Calculated properties

sulvanite-type Cu3VSe4 | DD-r2SCANH with spin-orbit coupling | excess of the least direct gap over the band gap by DD-r2SCANH: 0.36 eV
Ba2PtTe (Fm-3m) | DD-r2SCANH with spin-orbit coupling | excess of the least direct gap over the band gap by DD-r2SCANH: 0.00 eV
B8 MgTe | DD-r2SCANH with spin-orbit coupling | excess of the least direct gap over the band gap by DD-r2SCANH: 1.43 eV
α-Y2TiO5 | DD-r2SCANH with spin-orbit coupling | excess of the least direct gap over the band gap by DD-r2SCANH: 0.14 eV
Bi2CdS4 (R-3m) | DD-r2SCANH with spin-orbit coupling | excess of the least direct gap over the band gap by DD-r2SCANH: 0.00 eV
Sr8As5I (I-4) | DD-r2SCANH with spin-orbit coupling | excess of the least direct gap over the band gap by DD-r2SCANH: 0.00 eV
CsLaZnTe3 (Cmcm) | DD-r2SCANH with spin-orbit coupling | excess of the least direct gap over the band gap by DD-r2SCANH: 0.03 eV
LiZn2AlSe4 (I-42m) | DD-r2SCANH with spin-orbit coupling | excess of the least direct gap over the band gap by DD-r2SCANH: 0.00 eV